[HSE] O vacancy with 2 neighboring O replaced by 2 N, near the a-Al₂O₃/a-InGa₃Zn₂O₈ interface, z = 0.3 Å into amorphous InGa₃Zn₂O₈, with z = 0 at interface 1 (remark: one site in one model): net spin moment (charge state 0) = 0.00 μB
[optB88-vdW//rev-vdW-DF2] the reaction CH3NH* → CH3* + NH* on Rh(111) (remark: not checked against measurements): reaction energy (each species adsorbed separately) = -0.12 eV
[r²SCAN+rVV10] TiN(111) with θ(O) = 1 at the next N sites and θ(H) = 1/3 on top of the O, MoCl5 adsorbed on a full inhibitor layer of trimethoxy(propyl)silane (bound by Si(nPr)(OMe)3 + H* → SiC5H13O2* + CH4O; 1.8 per nm²), less one molecule per cell,, 1.62 nm² periodic slab model (remark: the adsorbed precursor is ionized, so this holds only at about one per cell): shortest distance from the molecule's Cl to the surface's H = 1.92 Å, height of the precursor's Mo above the undisturbed layer's top heavy atom = 0.1 Å, net Bader charge of the adsorbed molecule = -0.82 e
[rev-vdW-DF2] AlH(CH₃)₂I adsorbate on γ-phase TiAl(110) with Al termination (remark: an adsorbate has partly split; some starts fell apart, so it may be short-lived): shortest bond from adsorbate Al to surface Al = 2.58 Å, shortest bond from adsorbate Al to surface Ti = 2.70 Å, shortest bond from adsorbate C to surface Al = 2.16 Å, shortest bond from adsorbate H to surface Ti = 1.89 Å, shortest bond from adsorbate H to surface Al = 1.95 Å, shortest bond from adsorbate I to surface Al = 2.82 Å
[r²SCAN] amorphous phase of In-Ga-Zn-O with 2:2:1 cation stoichiometry, O atom (bonded to 1 In and 2 Ga; 1.61 Å from the defect) at interstitial H (charge +1; as a hydroxyl; nearest metals Ga at 2.3 Å, Ga at 2.5 Å, Ga at 2.6 Å, In at 2.7 Å and In at 3.5 Å) (remark: such values missed their lab check; a learned potential made the glass; includes a lasting rearrangement of the glass; the sign means little, as η is near 1): quadrupole coupling C_Q of ¹⁷O = 3.11 MHz, field-gradient asymmetry η = 0.91
[scalar-relativistic r²SCAN] an isolated pair of neutral Kr and W atoms, lowest electronic state found, positive if the W end is positive: dipole moment (0.8 Å apart) = -2.37 D, dipole moment (0.9 Å apart) = -1.60 D, dipole moment (1 Å apart) = -0.96 D, dipole moment (1.1 Å apart) = -1.38 D, dipole moment (1.2 Å apart) = -0.97 D, dipole moment (1.3 Å apart) = -0.75 D
[GGA-PBEsol] a 4-atom Pt cluster on bare β-Si3N4(0001), lowest form found, unreacted with the surface (remark: the same calculation in r2SCAN+rVV10 missed its lab check; the program warned about an electronic state; the surface is metastable, as it has a lower form): binding energy per atom against free atoms (positive if bound) = 6.01 eV
[r²SCAN] alpha-aluminium oxide (R3̄c), Ge atom occupying an Al lattice site, lowest-energy configuration for each charge state (remark: not checked against measurements): lowest principal value of the elastic dipole (positive if it expands the crystal) (charge +1, Fermi level at the valence band top) = 0.1 eV, middle principal value of the elastic dipole (positive if it expands the crystal) (charge +1, Fermi level at the valence band top) = 0.1 eV, highest principal value of the elastic dipole (positive if it expands the crystal) (charge +1, Fermi level at the valence band top) = 8.0 eV
[PBEsol ΔSCF on r²SCAN+rVV10 geometries] pristine Ru(0001), N atom (bonded to 2 C and Hf, and to Ru of the surface; one of 3 alike) of intact adsorbed HfCp(NMe2)3, adsorbate coverage of 0.99 per nm² (remark: its lab check passed, but had no case like this): core-level N 1s binding energy (from the Fermi level, calibrated to one measured line) = 399.09 eV
[ωB97M-V//PBE0-D3(BJ)] the gas-phase reaction PH2(tBu) + H2O → PH(tBu)(OH) + H2 (remark: not checked against measurements; the barrier from the reactants' complex may be much higher): activation enthalpy at 298 K (one step, from separated reactants) = 253.6 kJ/mol, Gibbs energy of activation at 298 K and 1 bar (one step, from separated reactants) = 299 kJ/mol, Gibbs energy of activation at 500 K and 1 bar (one step, from separated reactants) = 330 kJ/mol, Gibbs energy of activation at 700 K and 1 bar (one step, from separated reactants) = 361 kJ/mol
[r²SCAN+rVV10] (111) surface of silicon with every outermost atom terminated by a single hydrogen atom, etch step (*Si)SiH3 + HF(g) + H2O(g) → *SiH + H2O(g) + SiH3F(g) (HF breaking the last Si-Si back bond, with H2O as the proton's relay), lateral cell size: 1.15 nm² (remark: not checked against measurements): co-adsorption energy of both molecules before reaction (negative if bound) = -0.70 eV, reaction energy (from the separated reactants to the separated products) = -0.96 eV, reaction energy (from the separated reactants to the adsorbed products, before desorption) = -1.34 eV, desorption energy of both gaseous products = 0.38 eV
[r²SCAN] amorphous InGaZnO₄, O atom (bonded to 2 In and 1 Zn; 3.13 Å from the defect) at an O vacancy holding one H (charge -1; as H on metal; the missing O was bonded to 1 Ga and 3 Zn; nearest metals Zn at 1.8 Å, Zn at 1.9 Å, Zn at 2.0 Å, Ga at 3.0 Å and In at 3.3 Å) (remark: not checked against measurements; a learned potential made the glass; it may ionize in a larger cell; metals trap two of the electrons, and in HSE06 such forms are almost never as stable as charge +1; without the cell's charged background, about 0.2 eV higher per unit of positive charge; with the core hole its sign may differ): initial-state O 1s binding-energy shift (relative to its element's mean in the defect-free film) = -0.93 eV, initial-state O 1s binding-energy shift (relative to the same atom without the defect) = -0.58 eV
[rev-vdW-DF2] an adlayer of Cp on Hf/N-terminated HfN(100), 1.54 nm² cell (remark: not checked against measurements; the program warned about an electronic state): mean formation energy per adsorbate (3.2 per nm², against CH4(g) and H2(g)) = 4.30 eV, mean formation energy per adsorbate (3.9 per nm², against CH4(g) and H2(g)) = 4.60 eV, mean formation energy per adsorbate (4.5 per nm², against CH4(g) and H2(g)) = 4.79 eV
[transition-state theory on rev-vdW-DF2//r²SCAN+rVV10] bare Mo(110), bis(tert-butylimido)bis(dimethylamido)molybdenum adsorbed on a full inhibitor layer of butanal (bound by butanal → C4H7O* + ½ H2; 5.9 per nm²), less one molecule per cell,, 1.54 nm² cell, gas at 10 Pa (remark: not checked against measurements; with estimated vibrations): log10 of the equilibrium fractional coverage by the intact molecule, ignoring reactions (250 °C) = -10.6
[PBE0-D3(BJ)//ωB97X-D3(BJ)] dissociative ionization of gaseous SnH(OH)₃ to SnH(OH)₂⁺ + OH + 2e⁻ by electron impact (remark: not checked against measurements): thermochemical threshold energy at 0 K = 11.42 eV
[dielectric-dependent r²SCAN hybrid on r²SCAN geometries] cubic carborundum (SiC) (F4̄3m), 30-degree Shockley partial, Burgers vector 1/6⟨112⟩, line along ⟨110⟩, glide plane (111), core structure: shuffle set, without the glide set's core column, dipole array with cores 14 Å apart (remark: the same calculation in r2SCAN missed its lab check; the cell has little or no gap, so it may not be converged; the structures' cores lie at unlike spacings): core energy above that of the lowest structure in r2SCAN (mean of the C and Si cores) = 0.892 eV/Å
[GGA-PBEsol] cubic tantalum metal (Ta) (Im3̄m), C_i at the pure edge dislocation, b = (1/2)⟨111⟩,, slip vector 1/2⟨111⟩ on (110), line sense along ⟨112⟩, one defect per 8.0 Å of dislocation length (remark: the same calculation in r2SCAN missed its lab check): binding energy to the dislocation (positive if they attract) = 0.53 eV
[HSE] polar orthorhombic (Pca21) ZrO2 with Gd on 6.25% of the cation sites, Sc on 6.25% of the cation sites and compensating vacancies on 3.12% of the O sites, stress-free, one quasi-random Zr28Gd2Sc2O62 cell (remark: not checked against measurements; a more distorted form of the stress-free polar phase is lower): lattice constant a = 5.269 Å, lattice constant b = 5.076 Å, lattice constant c = 5.125 Å
[transition-state theory with Eckart tunneling on CCSD(T)//ωB97X-D3(BJ)] gas-phase oxidative addition Ir(C2H4)Cp + H2O → IrH(C2H4)Cp(OH) (remark: the same calculation in ωB97M-V missed its lab check on rates; may be far slower at low pressure; its basis overbinds saddles with such heavy atoms, so the barrier is probably too low): log10 of the rate constant in cm³ molecule⁻¹ s⁻¹ (100 °C, high-pressure limit) = -14.7, log10 of the rate constant in cm³ molecule⁻¹ s⁻¹ (200 °C, high-pressure limit) = -14.5, log10 of the rate constant in cm³ molecule⁻¹ s⁻¹ (300 °C, high-pressure limit) = -14.3, log10 of the rate constant in cm³ molecule⁻¹ s⁻¹ (400 °C, high-pressure limit) = -14.2
[r²SCAN] interstitial H at the coincidence interface of RuAl(110) with Si-terminated 3C-SiC(111), one solute atom per 1.64 nm², matched at 13:20 surface cells, rotated by 16.1°, SiC strained by 0.8% and -1.3% (remark: not checked against measurements; an idealized interface, with no sites tried inside the SiC; includes a transfer of charge that parted faces wouldn't have): free-surface segregation energy from an interstitial site in bulk RuAl (negative if bound) (solute on the SiC fracture surface) = -1.88 eV
[GGA-PBEsol] wurtzite Al0.67Sc0.33N with B on 16.7% of the cation sites, (0001) film at -1% biaxial strain, one quasi-random Al24Sc16B8N48 cell, uniform polarization reversal through the layered hexagonal structure (remark: the same calculation in r2SCAN+rVV10 missed its lab check; real films switch at far lower fields): intrinsic coercive field from the path's steepest slope (forward) = 34.4 MV/cm, intrinsic coercive field from the path's steepest slope (backward) = 21.2 MV/cm
[r²SCAN on HSE06 geometries] wurtzite aluminium nitride, N vacancy, charge -2, spin 1/2, about Cs symmetry, nucleus: N with 4 Al at 1.86 to 1.95 Å, 3.51 Å from the atom with the most spin, mean of 2 alike: quadrupole coupling eQVzz/h of ¹⁴N = -0.22 MHz, net spin on the atom (in its Voronoi cell) = 0.059 electrons
[r²SCAN+rVV10] amorphous SiO₂ surface with an OH density of 4.1 nm⁻², reaction O-[C5H13O2Si]* + MoO2Cl2 → O-MoOCl2(O[C5H13O2Si])* at a full inhibitor layer of trimethoxy(propyl)silane (bound by Si(nPr)(OMe)3 + H* → SiC5H13O2* + CH4O; 2.8 per nm²), 1.45 nm² periodic slab model (remark: one patch of a glass that a learned potential made; the slab has a lower form): Bader charge of the reacting Si atom at the transition state = 3.19 e, Bader charge of the reacting Mo atom at the transition state = 2.58 e
[scalar-relativistic CCSD(T)] an isolated pair of neutral Cu and Zr atoms, lowest electronic state found, head-on collision, by centre-of-mass energy (remark: not checked against measurements): distance of closest approach (at 300 eV) = 0.808 Å, distance of closest approach (at 1000 eV) = 0.604 Å, distance of closest approach (at 3000 eV) = 0.4231 Å